{"formula": "splitting of surface-bound HCOOH into surface-bound CHOH and O on the ruthenium (0001) surface already carrying 1.9 ethylcyclopentadienyl ligands per square nanometer", "case": "1.59 nm² cell", "xc": "RPBE//rev-vdW-DF2", "remark": "an adsorbed state may be short-lived", "Ea,rev (from separately adsorbed products) [eV]": 0.92}
{"formula": "amorphous Al2O3 with 7.2 F atoms/nm²", "case": "reacted NF3 (split into NO (with O from the slab, with no bond to the surface) and 3 × F (on Al)), coverage 0.90 per nm²", "xc": "r²SCAN on r²SCAN+rVV10 geometries", "remark": "one small patch, and a learned potential made the glass; the surface is metastable, as it has a lower form; other products may be lower", "adsorbate-induced vacuum level shift relative to the adsorbate-free surface [eV]": -1.21}
{"formula": "amorphous InGaZnO4 with 6.9 OH per 100 Å² of surface", "case": "bis(ethylcyclopentadienyl)ruthenium adsorbed on a full inhibitor layer of (dimethylamino)trimethylsilane (bound by SiMe3(NMe2) + H* → SiC3H9* + C2H7N; 3.4 per nm²), 1.16 nm² cell", "xc": "r²SCAN+rVV10", "remark": "crowded by its periodic images; one patch of a glass that a learned potential made; the slab has a lower form", "minimum Ru(molecule)–H(inhibitor) distance [angstrom]": 3.16, "vertical distance of the precursor's Ru above the undisturbed layer's highest heavy atom [angstrom]": 3.4, "total Bader charge of the adsorbed molecule [e]": 0.01}
{"formula": "hexagonal TiOsP (titanium osmium phosphide)", "sg": "P-62m", "case": "r2SCAN structure", "xc": "HSE06 hybrid DFT", "mean Fermi velocity vF [×10⁵ m/s]": 3.06}
{"formula": "unfunctionalized TiN(100)", "case": "ordered monolayer of the phosphonic acid C8H19O3P (R-PO(OH)2 → RPO3H* + ½ H2, R = octyl), 3.74 molecules per nm², 1 per cell", "xc": "optB88-vdW on rev-vdW-DF2 geometries", "remark": "this kind of calculation missed its lab check; such changes were mostly too negative; noisy by about 0.05 eV", "change in work function after coating (Δφ) [eV]": 0.44}
{"formula": "GaAs", "sg": "F-43m", "case": "in tension along [100], other stresses relaxed", "xc": "r2SCAN meta-GGA", "σ_true (tension, ε = 1%) [GPa]": 0.88, "σ_true (tension, ε = 2.5%) [GPa]": 2.25, "σ_true (tension, ε = 5%) [GPa]": 4.56, "σ_true (tension, ε = 7.5%) [GPa]": 6.96, "σ_true (tension, ε = 10%) [GPa]": 9.32, "σ_true (tension, ε = 12.5%) [GPa]": 11.6}
{"formula": "an isolated pair of neutral Co and La atoms", "case": "lowest electronic state found, relative to the separate atoms", "xc": "scalar-relativistic MP2", "remark": "not checked against measurements; less sure, as one determinant describes the pair poorly; far from CCSD(T), as second order isn't enough", "energy relative to the separated atoms at R = 1.3 Å [eV]": 23.72, "energy relative to the separated atoms at R = 1.4 Å [eV]": 10.81, "energy relative to the separated atoms at R = 1.5 Å [eV]": 2.630, "energy relative to the separated atoms at R = 1.6 Å [eV]": -2.416, "energy relative to the separated atoms at R = 1.8 Å [eV]": -6.985, "energy relative to the separated atoms at R = 2 Å [eV]": -6.836}
{"formula": "the gas-phase dissociation GaBr⁺ → Ga⁺ + Br", "xc": "ωB97M-V//ωB97X-D3(BJ)", "remark": "not checked against measurements", "0 K dissociation energy [eV]": 0.40}
{"formula": "unsupported (011) nanosheet comprising 8 cationic layers of m-ZrO2 (P21/c)", "case": "bare", "xc": "r²SCAN+rVV10", "remark": "not checked against measurements", "average cation Bader charge in cation layer 1 from the surface (averaged over both surfaces) [e]": 2.60, "average cation Bader charge in cation layer 2 from the surface (averaged over both surfaces) [e]": 2.66, "average cation Bader charge in cation layer 3 from the surface (averaged over both surfaces) [e]": 2.67, "average cation Bader charge in cation layer 4 from the surface (averaged over both surfaces) [e]": 2.67}
{"formula": "amorphous gallium zinc oxide with an atomic Ga:Zn ratio of 1:2", "case": "Zn atom (bonded to 4 O at 1.92 to 2.08 Å), defect-free, quenched sample 1", "xc": "r2SCAN meta-GGA", "remark": "such values missed their lab check; a learned potential made the glass", "⁶⁷Zn quadrupolar coupling constant C_Q [MHz]": 22.9, "η (EFG)": 0.41}
{"formula": "isolated system of one neutral strontium atom and one neutral barium atom", "case": "lowest electronic state found, the interaction energy over the bare nuclei's repulsion", "xc": "scalar-relativistic r²SCAN", "remark": "not checked against measurements", "screening function Φ(R = 3.75 Å)": -1.64e-05}
{"formula": "amorphous 2:2:1 indium-gallium-zinc oxide", "case": "Ga atom (bonded to 4 O at 1.80 to 1.88 Å) (the lower in coupling of 2 such), defect-free, quenched sample 6", "xc": "LAK on r²SCAN geometries", "remark": "such values missed their lab check; a learned potential made the glass", "⁷¹Ga QCC (C_Q) [MHz]": 15.0}
{"formula": "the gas-phase reaction CH3C(NH)NH2 → CH2C(NH)NH2 + H", "xc": "a collision-limit estimate on r²SCAN-D4//PBE0-D3(BJ) with Lindemann falloff", "remark": "not checked against measurements", "log10(k_max / s⁻¹) at 300 °C in 100 Pa N2, with k_max an upper bound on the rate constant": -17.8}
{"formula": "(Be, Ti)-codoped w-AlN with Be on 16.7% and Ti on 16.7% of cation sites", "case": "stress-free, one quasi-random Al32Be8Ti8N48 cell, single domain", "xc": "DFT-LDA", "remark": "not checked against measurements", "elastic stiffness constant C11 [GPa]": 348, "elastic stiffness constant C12 [GPa]": 149, "elastic stiffness constant C13 [GPa]": 133, "elastic stiffness constant C33 [GPa]": 247, "elastic stiffness constant C44 [GPa]": 108}
{"formula": "rutile TiO2 with 1 Ba for Ti and 1 O vacancy in 8 formula units", "case": "lowest arrangement found, stress-free, space group Cm", "xc": "r²SCAN+rVV10", "remark": "not checked against measurements; the rutile cell is partly reconstructed", "ECoN(Ba)": 6.2, "maximum atomic displacement of Ba relative to its ideal position [angstrom]": 0.67, "maximum atomic displacement of O relative to its ideal position [angstrom]": 0.74}
{"formula": "2×1-reconstructed Si0.5Ge0.5(100) surface, one H per dimer atom", "case": "etch step F2(g) → F (on a further Si) + F (on the site's own Si and its neighbour Ge), with the surface's Si-Ge (the named bond) parted (the first reaction of F2 near the Si-Ge dimer bond of (*Ge)(*GeH)(*Si)SiH), at a site where one Si atom starts bonded to H at 1.49, Si at 2.36, Ge at 2.40, Ge at 2.45 Å, 1.22 nm² cell", "xc": "r²SCAN+rVV10", "remark": "not checked against measurements; one random arrangement of the alloy", "energy change from the separated reactants to the product [eV]": -6.00}